According to LAK on r²SCAN geometries, a Ga atom (bonded to 4 O; 2.71 Å from the defect) at an O vacancy holding one H (charge +1; as H on metal; the missing O was bonded to 3 Ga; nearest metals Ga at 1.6 Å, Ga at 2.1 Å, Ga at 2.7 Å, Ga at 2.8 Å and In at 3.3 Å) in amorphous InGaZnO4 quenched at 3 K/ps (remark: such values missed their lab check; a learned potential made the glass; includes a lasting rearrangement of the glass) has a C_Q(⁷¹Ga) of 17.3 MHz.